{"compound": "a free-standing (101) film of 6 cation layers cut from tetragonal (P42/nmc) Hf0.5Zr0.5O2", "system": "indexed on a 3.6 × 3.6 × 5.2 Å cell, Hf and Zr in alternate planes, bare, doped with 2 N for O and 1 O vacancy per 45 Å² cell, dopants in the second cation layer", "method": "r2SCAN+rVV10", "remark": "this method missed its lab check; the doped film is only metastable; the doped film is only metastable with the dopants in the middle", "energy of segregation from the center of the slab (negative if exothermic) [eV per N]": -0.590}